First-principles data

InCl3 adsorbed on the clean Si-Co-Si-terminated CoSi2(111) surface, molecularly adsorbed at 0.91 per nm²
functional: r2SCAN+rVV10
remark: at best metastable, as a reacted form is lower in r2SCAN+rVV10
adsorbate charge state from Bader charge analysis (net charge, electron gain negative): -0.82 e
Φ(with adsorbate) − Φ(without adsorbate): 0.26 eV

Mo((CH3)3CNH2)(NH) adsorbed on Mo/N-terminated β-Mo2N(001)
functional: rev-vdW-DF2
sum of net atomic Bader charges over the adsorbate: -0.14 e
adsorbate-induced work function change, one adsorbate per 1.08 nm²: -1.25 eV
highest harmonic wavenumber of the adsorbate: 3387 cm^-1